Simulation summary

At the r2SCAN+rVV10 level, the tetragonal Ti5Se4(110)/orthorhombic Al2TiO5(011) interface (remark: this method failed a lab check: work of separation) shows a work of separation (WoS) of 0.790 J/m².
According to r2SCAN+rVV10, the cubic AgBr(111)/rhombohedral Al2O3(0001) interface has a work of separation (WoS) of 0.875 J/m², a shortest interfacial contact distance of 2.36 Å and an interfacial dipole shift of -0.0255 eV.
According to r2SCAN+rVV10, Im-3m Nb(100) on P42/nmc ZrO2(001) (remark: this method failed a lab check: work of separation) has a work of separation (WoS) of 2.35 J/m².
At the r2SCAN+rVV10 level, I4/mmm Y2BiO2(101) on P4/mmm MnIr(110) shows a work of separation (WoS) of 1.92 J/m², a shortest interfacial contact distance of 2.13 Å and a contact potential difference V_CPD of -1.22 eV.
According to r2SCAN+rVV10, the MAX-phase Ti2GaN(0001)/B1 MgO(100) interface has a shortest interfacial contact distance of 2.43 Å and an interfacial dipole shift of 2.71 eV.
At the r2SCAN+rVV10 level, the cubic Xe(110)/half-Heusler NbFeSb(110) interface shows a work of separation (WoS) of 0.420 J/m², a shortest interfacial contact distance of 2.89 Å and an interfacial dipole shift of -1.29 eV.
According to r2SCAN+rVV10 with HSE06 band edges, orthorhombic PrScO3(001)/cubic InP(110) (remark: 4f levels left out) has a valence band offset of the film with respect to the substrate of -2.42 eV and a conduction band offset of the film with respect to the substrate of 2.26 eV.
According to HSE06+SOC, the In0.0625Al0.4375Ga0.5Sb/AlSb interface, coherently strained to (001)-oriented In0.1875Ga0.8125Sb has a conduction band offset of the second layer with respect to the first layer of 0.174 eV, a valence band offset of the first layer with respect to the second layer of 0.278 eV, a theoretical bandgap of the first layer of 1.05 eV and a theoretical bandgap of the second layer of 1.50 eV.
At the r2SCAN+rVV10 with HSE06 band edges level, monolayer Mo0.5W0.5Se2 stacked on monolayer SnS2 shows a conduction band offset of the top layer with respect to the bottom layer of 1.21 eV.
According to r2SCAN+rVV10, the tetragonal ZrH2(101)/chalcopyrite AgAlTe2(110) interface, lattice match 2 has a shortest interfacial contact distance of 1.98 Å and an interfacial dipole shift of -0.412 eV.
At the r2SCAN+rVV10 with HSE06 band edges level, Ia-3 Ho2O3(110) on F-43m ZnS(110) (remark: 4f levels left out) shows a valence band offset of the film with respect to the substrate of -1.66 eV and a conduction band offset of the film with respect to the substrate of 0.476 eV.
According to r2SCAN+rVV10, the trigonal HfS2(0001)/monoclinic Ba2Bi2O5(100) interface has a work of separation (WoS) of 0.551 J/m², a shortest interfacial contact distance of 1.99 Å and an interfacial dipole shift of 2.17 eV.
According to HSE06+SOC, the Si/SiGe (Ge content 81.25%) interface, coherently strained to (110)-oriented Si0.75Ge0.25 has a conduction band offset of the second layer with respect to the first layer of 0.302 eV, a valence band offset of the first layer with respect to the second layer of -0.753 eV, a theoretical bandgap of the first layer of 1.05 eV and a theoretical bandgap of the second layer of 0.601 eV.
At the r2SCAN+rVV10 level, the TiO2(100) (P4_2/mnm)/monoclinic MgWO4(010) interface shows a work of separation (WoS) of 0.404 J/m², a shortest interfacial contact distance of 1.99 Å and an interfacial dipole shift of 0.699 eV.
At the r2SCAN+rVV10 level, the rhombohedral RbSmO2(0001)/trigonal La2O3(0001) interface, lattice match 2 shows a work of separation (WoS) of 0.203 J/m², a shortest interfacial contact distance of 3.31 Å and an interfacial dipole shift of -0.455 eV.
According to r2SCAN+rVV10, the D03-ordered Fe3Al(100)/cubic VN(100) interface has a shortest interfacial contact distance of 1.87 Å and a contact potential difference V_CPD of 0.201 eV.
According to r2SCAN+rVV10, Fm-3m CoO(100) on P212121 BaGeO3(001) has a work of separation (WoS) of 0.850 J/m², a shortest interfacial contact distance of 2.14 Å and an interfacial dipole shift of 1.77 eV.
According to DFT (r2SCAN), zircon VScO4 has an electronic dielectric permittivity εel (r2SCAN meta-GGA) of 4.66.
At the a dielectric-dependent hybrid+SOC level, the β-(Al0.375Ga0.625)2O3/β-Al1.25In0.25Ga0.5O3 interface, coherently strained to (−201)-oriented β-Ga2O3 shows a conduction band offset of the second layer with respect to the first layer of 0.205 eV, a theoretical bandgap of the first layer of 5.73 eV and a theoretical bandgap of the second layer of 5.96 eV.
At the r2SCAN+rVV10 level, the face-centered cubic Ag(111)/monoclinic In2Ge2O7(010) interface shows a shortest interfacial contact distance of 2.30 Å and an interfacial dipole shift of -0.589 eV.
At the hybrid DFT (HSE06) level, Mg3Se2S in Cc shows a theoretical Eg of 3.81 eV.
According to r2SCAN+rVV10, Pm-3m RbMnF3(100) on F-43m BN(100) has a work of separation (WoS) of 1.74 J/m², a shortest interfacial contact distance of 1.39 Å and an interfacial dipole shift of -1.51 eV.
According to r2SCAN+rVV10, the rhombohedral Ti5Al2C3(0001)/α-W(110) interface has a work of separation (WoS) of 4.91 J/m², a shortest interfacial contact distance of 2.62 Å and a contact potential difference V_CPD of -0.260 eV.
At the r2SCAN+rVV10 level, the trigonal SrMg2Bi2(0001)/rhombohedral RbDyS2(0001) interface shows a work of separation (WoS) of 0.180 J/m², a shortest interfacial contact distance of 3.70 Å and an interfacial dipole shift of 0.751 eV.